When orthorhombic TiCuRbTe3 in Pnna, no. 52 is calculated with r2SCANh, the magnetization M is 0.0 μB per atom.
When monoclinic GaF2 in Pc, no. 7 is calculated with r2SCAN+D4, the magnetization M is 0.0 μB per atom.